{"compound": "M-phase (P21/c) Hf0.5Zr0.5O2 (-111) film with 6 layers of metal ions and vacuum on both sides", "system": "Hf and Zr in alternate planes, with 2 H2O taken up on each face, doped with 2 N for O and 1 O vacancy per 44 Å² cell, dopants in the middle layers", "method": "r2SCAN+rVV10", "remark": "not checked against measurements", "solution energy (taking up NH3 and giving off H2O) [eV per N]": 3.304}
{"compound": "hydrolysis of the Al–N bond in the AlN cluster model AlCl2(H2O)-NHAl(OH)2(H2O) by H2O in aqueous solution", "system": "hydrolyzed in pure water, 3 more waters included explicitly", "method": "LC-ωPBE-D3(BJ)/SMD//B3LYP-D4", "remark": "this method missed its lab check; the metal has fewer neighbors than in many solids, so may react far more easily than its film; the metal may hold too few waters; ωB97M-V's barriers on metals are below measured ones; forms with a further bridge, which can be much lower, were left out", "Gibbs energy barrier at 25 °C (largest rise from the reactants or any minimum reached first) [kJ/mol]": 66.1, "log10 of the Eyring rate per bond in s⁻¹ (25 °C, in pure water)": 1.2}